Computed values

At the RPBE//rev-vdW-DF2 level, the decomposition of chemisorbed or physisorbed CH$_{3}$N(CH$_{2}$)CH$_{2}$CH$_{2}$N(CH$_{3}$)CH$_{3}$ to surface-bound CH$_{3}$N(CH)CH$_{2}$CH$_{2}$N(CH$_{3}$)CH$_{3}$ and H on Al/Ni-terminated NiAl(110) shows an activation barrier from the adsorbed reactant of 0.88 eV.
According to r²SCAN+rVV10//rev-vdW-DF2, the transfer of one H atom from adsorbed C$_{6}$H$_{6}$ to the Ru(10$\bar{1}$1) surface to leave adsorbed cyclo[CCHCHCHCHCH] (remark: the same calculation in rev-vdW-DF2 missed its lab check) has an activation barrier from the adsorbed reactant of 0.60 eV and an energy of the transition state relative to the gas-phase reactant of -2.48 eV.
According to r²SCAN+rVV10//rev-vdW-DF2, *CO$_{2}$ → *CO + *O on TaSi$_{2}$(10$\bar{1}$2) (Si-terminated) (remark: the same calculation in rev-vdW-DF2 missed its lab check; the surface itself rearranges) has an activation barrier from the adsorbed reactant of 0.62 eV.
According to optB88-vdW//rev-vdW-DF2, the dissociation step Zn(C$_{2}$H$_{5}$)(a) → Zn(a) + C$_{2}$H$_{5}$(a) on rhodium (111) (remark: the same calculation in rev-vdW-DF2 missed its lab check) has an activation barrier from the adsorbed reactant of 0.49 eV.
At the RPBE//rev-vdW-DF2 level, P2(a) → 2 P(a), Al$_{3}$Sc(111), Al/Sc termination shows an activation barrier from the adsorbed reactant of 0.46 eV.
According to rev-vdW-DF2, *CH$_{3}$C(CH$_{2}$)NH$_{2}$ → *CH$_{2}$C(CH$_{2}$)NH$_{2}$ + *H on CoSi$_{2}$(111) (Si-terminated) (remark: this method missed its lab check) has an activation barrier from the adsorbed reactant of 0.80 eV and an energy of the transition state relative to the gas-phase reactant of -0.37 eV.
According to r²SCAN+rVV10//rev-vdW-DF2, *SiHF → *SiF + *H on NiSi$_{2}$(111) (Si-terminated) (remark: the same calculation in rev-vdW-DF2 missed its lab check) has an activation barrier from the adsorbed reactant of 0.39 eV.
At the RPBE//rev-vdW-DF2 level, *CH$_{3}$CHCH → *CH$_{3}$CCH + *H on RuAl(100) (Al-terminated) shows an activation barrier from the adsorbed reactant of 1.46 eV.